DFT results

We ran r2SCAN on Mo2Ru (I4/mmm, no. 139) and found that its reflectivity R(λ = 589 nm) is 59.04 %, its optical constant n at 589 nm is 3.315, its imaginary refractive index (589 nm) is 3.709, its optical constant n at 193 nm is 1.019 and its imaginary refractive index (193 nm) is 3.273.
When AgHf (P4/nmm, no. 129) (strained +2.25% in shear between [100] and [001]) is calculated with rMS-RPBEl, the reflectivity R(λ = 589 nm) is 55.79 %, the optical constant n at 589 nm is 3.772, the imaginary refractive index (589 nm) is 3.370, the optical constant n at 193 nm is 1.792 and the imaginary refractive index (193 nm) is 1.877.
When H9In5 (I4mm, no. 107) is calculated with MN15-L, the reflectivity R(λ = 589 nm) is 44.33 %, the optical constant n at 589 nm is 1.702, the imaginary refractive index (589 nm) is 2.220, the optical constant n at 193 nm is 1.004 and the imaginary refractive index (193 nm) is 1.579.
When Al4Ir3Ti (P2/m, no. 10) (at the lattice parameters of Ir3CuAl4) is calculated with PBEsol, the reflectivity R(λ = 589 nm) is 52.23 %, the optical constant n at 589 nm is 3.395, the imaginary refractive index (589 nm) is 3.019, the optical constant n at 193 nm is 1.901 and the imaginary refractive index (193 nm) is 2.058.
When TaVSi6C8 (Pm) (-3% uniaxial strain along [100]) is calculated with r2SCAN, the reflectivity R(λ = 589 nm) is 28.72 %, the optical constant n at 589 nm is 3.250, the imaginary refractive index (589 nm) is 0.421, the optical constant n at 193 nm is 2.856 and the imaginary refractive index (193 nm) is 1.323.
When Nb4O5 (P42/nmc) is calculated with r2SCAN, the reflectivity R(λ = 589 nm) is 42.02 %, the optical constant n at 589 nm is 4.314, the optical constant n at 193 nm is 1.779 and the imaginary refractive index (193 nm) is 1.220.
We ran PBEsol on Pb2SnTe4Zn (P4/mmm, no. 123) and found that its reflectivity R(λ = 589 nm) is 67.29 %, its optical constant n at 589 nm is 4.129, its imaginary refractive index (589 nm) is 4.918, its optical constant n at 193 nm is 1.282 and its imaginary refractive index (193 nm) is 1.872.
When CuGa2Te4 (P-42m, no. 111) is calculated with rMGGAC, the reflectivity R(λ = 589 nm) is 17.67 %, the optical constant n at 589 nm is 2.413, the imaginary refractive index (589 nm) is 0.275, the optical constant n at 193 nm is 1.879 and the imaginary refractive index (193 nm) is 2.154.
We ran r2SCAN on FN2Rb2 (C2/m, no. 12) and found that its reflectivity R(λ = 589 nm) is 0.374 %, its optical constant n at 589 nm is 1.090, its imaginary refractive index (589 nm) is 0.091, its optical constant n at 193 nm is 1.522 and its imaginary refractive index (193 nm) is 0.061.
When ordered Sn0.25Ge0.75Se (Pmmm, no. 47) is calculated with rSCAN, the reflectivity R(λ = 589 nm) is 67.50 %, the optical constant n at 589 nm is 5.409, the imaginary refractive index (589 nm) is 5.049, the optical constant n at 193 nm is 0.833 and the imaginary refractive index (193 nm) is 1.365.
When MgO3V (Cmcm, no. 63) is calculated with PBEsol, the reflectivity R(λ = 589 nm) is 10.08 %, the optical constant n at 589 nm is 1.895, the imaginary refractive index (589 nm) is 0.222 and the optical constant n at 193 nm is 2.038.
When scheelite-type hafnium germanate (under biaxial strain of +2.4% in the (110) plane) is calculated with HSE06+BSE, the reflectivity R(λ = 589 nm) is 12.91 % and the optical constant n at 589 nm is 2.122.
We ran HSE06 on MgAu2F8 (I422) and found that its reflectivity R(λ = 589 nm) is 5.655 %, its optical constant n at 589 nm is 1.624, its imaginary refractive index (589 nm) is 0.000, its optical constant n at 193 nm is 2.225 and its imaginary refractive index (193 nm) is 0.323.
When Ba2BiPbS6 (P4/mmm, no. 123) is calculated with LDA, the reflectivity R(λ = 589 nm) is 23.96 %, the optical constant n at 589 nm is 2.428, the imaginary refractive index (589 nm) is 1.011, the optical constant n at 193 nm is 1.371 and the imaginary refractive index (193 nm) is 1.461.
When Ni7Ta (C2/m, no. 12) is calculated with PBEsol, the reflectivity R(λ = 589 nm) is 62.28 %, the optical constant n at 589 nm is 3.127, the imaginary refractive index (589 nm) is 4.016, the optical constant n at 193 nm is 1.039 and the imaginary refractive index (193 nm) is 2.058.
When BiPSr2Zn (Cmc21, no. 36) (at 4 GPa) is calculated with PBEsol, the reflectivity R(λ = 589 nm) is 45.27 %, the optical constant n at 589 nm is 4.652, the imaginary refractive index (589 nm) is 1.433, the optical constant n at 193 nm is 1.235 and the imaginary refractive index (193 nm) is 1.948.
We ran MS1 on Ni3W (P63/mmc, no. 194) and found that its reflectivity R(λ = 589 nm) is 64.24 %, its optical constant n at 589 nm is 5.353, its imaginary refractive index (589 nm) is 4.417, its optical constant n at 193 nm is 1.122 and its imaginary refractive index (193 nm) is 2.229.
When Sb4Si3 (C2/m, no. 12) (at 7.5 GPa) is calculated with PBEsol, the reflectivity R(λ = 589 nm) is 79.45 %, the optical constant n at 589 nm is 3.298, the imaginary refractive index (589 nm) is 6.761, the optical constant n at 193 nm is 0.395 and the imaginary refractive index (193 nm) is 2.602.
When ordered In0.25Al0.75Sb0.625As0.375 (P3m1, no. 156) (ε_biax = -1.5% in the (0001) plane, all other strains zero) is calculated with PBEsol, the reflectivity R(λ = 589 nm) is 39.43 %, the optical constant n at 589 nm is 4.336, the imaginary refractive index (589 nm) is 0.398, the optical constant n at 193 nm is 0.932 and the imaginary refractive index (193 nm) is 2.338.
We ran PBEsol on Al2V3 (P4/mbm, no. 127) (at 10 GPa) and found that its reflectivity R(λ = 589 nm) is 54.62 %, its optical constant n at 589 nm is 3.835, its imaginary refractive index (589 nm) is 3.229, its optical constant n at 193 nm is 2.116 and its imaginary refractive index (193 nm) is 1.710.
We ran PBEsol on AlFe4Si3 (P4/mmm, no. 123) and found that its reflectivity R(λ = 589 nm) is 52.72 %, its optical constant n at 589 nm is 3.088, its imaginary refractive index (589 nm) is 3.068, its optical constant n at 193 nm is 3.167 and its imaginary refractive index (193 nm) is 1.933.
When CsCl-type RhSc is calculated with WC, the reflectivity R(λ = 589 nm) is 44.56 %, the optical constant n at 589 nm is 1.982, the imaginary refractive index (589 nm) is 2.325, the optical constant n at 193 nm is 0.801 and the imaginary refractive index (193 nm) is 2.623.
When InMn2Rh3 (P4/mmm) is calculated with LAK, the reflectivity R(λ = 589 nm) is 51.71 %, the imaginary refractive index (589 nm) is 2.967, the optical constant n at 193 nm is 1.170 and the imaginary refractive index (193 nm) is 1.929.
We ran r2SCAN on O5PRu2 (I41/amd, no. 141) (at the lattice parameters of Fe2PO5) (remark: doubtful) and found that its reflectivity R(λ = 589 nm) is 22.40 % and its optical constant n at 589 nm is 2.640.